Computed values

monoclinic calcium imide (CaNH) (space group P2₁/m, #11) was studied in PBE, where its magnetic moment per atom equals 0.00 Bohr magnetons per atom.
Within r2SCAN, trigonal NaVWO₆ (space group P3, #143) (metal: Na) is found to have a reductive stability limit versus sodium metal of 2.77 V, a Na capacity of the first reduction step of 34 mAh/g, an oxidation potential vs. Na metal of 3.74 V and a specific capacity for sodium removal in the first oxidation step of 51 mAh/g.